Computed values

With DFT (r2SCAN), we obtain for a Ga vacancy with added H near the interface of amorphous SiO2 on amorphous InGaZnO4 (model 2) (2.4 Å from interface 1 on the amorphous InGaZnO4 side) (remark: one site in one model; includes a wider rearrangement of the stack; binding against interstitial H probably comes from the glass's unlike sites, not an attraction; the defect moves or rebonds away from this site; not checked against measurements) a binding energy of H relative to interstitial H at 5.0 Å into the amorphous InGaZnO4, positive for bound, EF at the a-InGaZnO4 midgap of 0.71 eV.